1. Bi2CsF7 (space group Cmmm), uniaxially strained by +1.5% along [001], zero transverse strain: PBEsol (remark: without LO-TO splitting) ω_max(Γ) 443 1/cm
2. Au2BaP2 (space group I4/mmm): TM D(E) averaged from about 0.2 eV below to about 0.2 eV above E_F 0.222 states/eV per atom